Computed values

Task: estimate the r2SCAN+rVV10 result for an O atom (in C6H18HfN3OZn; bonded to Hf and Zn; accepting an H bond from O) of the adsorbed product of the step Zn-O-H* + Hf(NMe2)4 → Zn-O-Hf(NMe2)3* + HNMe2 (earlier: ZnMe2 binds at O-H and loses Me as CH4, then H2O replaces the grafted group's Me with OH, releasing CH4) on OH-terminated α-cristobalite SiO₂(101) bearing 4.9 single Si–OH groups per square nanometer (adsorption density 0.61 nm⁻²) (remark: the product may have lower forms).
Answer: bond length O-Hf 1.89 Å, bond length O-Zn 1.96 Å, hydrogen-bond length from H to its acceptor (accepted from O) 1.56 Å and height above the adsorbate-free surface's top heavy atom 1.4 Å

Task: estimate the r2SCAN+rVV10 result for a surface O atom (bonded to Hf, and to Hf of the adsorbate; 0.3 Å above the adsorbate-free surface's top heavy atom; one of 2 alike) beside the adsorbed product of the step O-H* + (O)2Hf(NMe2)2* → (O)3Hf(NMe2)* + HNMe2 (earlier: Hf(NMe2)4 binds at O-H and loses NMe2 as HNMe2, then the grafted group loses NMe2 as HNMe2 to another O-H) on hydroxylated monoclinic HfO₂(1̄11) surface (2.3 terminal OH/nm², 2.3 bridging OH/nm²) (adsorption density 0.76 nm⁻²) (remark: the product may have lower forms).
Answer: bond length O-Hf 2.02 Å and bond length O-Hf (to the adsorbate) 1.89 Å